Calculated properties

orthorhombic CO<sub>2</sub> (space group No. 46) (+2% (010) biaxial strain) was studied in GGA-PBEsol, where its energy relative to the unstrained cell equals 6.868 meV/atom and its mean in-plane stress, positive in tension equals 6.162 GPa.
Within PET-MAD-S 1.6 (machine-learned potential), monoclinic AlGaAs<sub>2</sub> (space group No. 8) (-1.6% (100) biaxial strain) is found to have an energy relative to the unstrained cell of 5.938 meV/atom and a mean in-plane stress, positive in tension of -2.682 GPa.
A sheet of Re<sub>2</sub>Se<sub>3</sub>S (biaxial in-plane strain ε = +1.5%) was studied in PET-MAD-S 1.6 (machine-learned potential), where its energy relative to the unstrained cell equals 6.545 meV/atom and its mean in-plane stress, positive in tension equals 2.167 N/m.
Within GGA-PBE, t-ZrO<sub>2</sub> (under uniaxial strain of -2.25% in the [110] direction, other dimensions fixed) is found to have an energy relative to the unstrained cell of 8.322 meV/atom and a uniaxial stress, positive in tension of -10.25 GPa.